Calculated properties

crystal, space group, case, functional, remark, result
selenium disulfide, "C2, monoclinic", -, PBE+D3(BJ), -, lattice constant a 7.133 Å; lattice constant b 4.288 Å; lattice constant c 9.312 Å; density 3.338 g/cm³; mean distance to the nearest neighbour 2.144 Å; β of the conventional cell 90.77 °
Cu2CdSnO4, C2/m, -0.75% biaxial strain in the (001) plane, PBE+U+D3(BJ), -, volume 14 Å³ per atom
WSiC2, "P3m1, trigonal", "P3m1 configuration, 38% heteroatomic pairs", PBEsol, -, density of states within about 0.4 eV of the Fermi level 0.381 states/eV per atom; energy relative to the P63mc order -68.64 meV/atom
MoCo8Ni, "P3m1, trigonal", -, EAM (force field), -, elastic constant C44 40.77 GPa
W2MoSnS8, "P-6m2, hexagonal", -, LDA, -, density of states within about 0.4 eV of the Fermi level 0.101 states/eV per atom
RhCo3, "P21/m, monoclinic", "(100) biaxial strain, ε = -1.5%", SevenNet-l3i5 (machine-learned potential), -, "energy relative to the unstrained cell 3.377 meV/atom; mean in-plane stress, positive in tension -3.006 GPa"
CoAgCu2Al6, "P3m1, trigonal", uniaxial strain ε = -1.6% along [0001], PBEsol, -, volume 15 Å³ per atom
magnesium germanium nitride, "P21/c, monoclinic", -, PBEsol, doubtful, hole mass (harmonic mean over directions) 0.871 m_e
MoSeTe, "R3m, rhombohedral", -, r2SCAN+D3(BJ)-ATM, -, lowest optical phonon at the zone centre (negative if imaginary) 139.9 cm⁻¹; mean electronic relative permittivity 14.46; long-wavelength refractive index (mean over directions) 3.803
Fe2Co3Pt, "Cmmm, orthorhombic", -, EAM (force field), without LO-TO splitting, top optical phonon 319 cm⁻¹
Zr3CrN4, Pm-3m, on the lattice of HfZr3N4, PBEsol, -, density of states within about 0.2 eV of the Fermi level 0.344 states/eV per atom; spin polarisation near the Fermi level 9.21 %; largest spin moment on one atom 3.009 μB
ScSnSe2I, I-4m2, +2% uniaxial strain along [001], PBE, -, lowest optical phonon at the zone centre (negative if imaginary) 16.12 cm⁻¹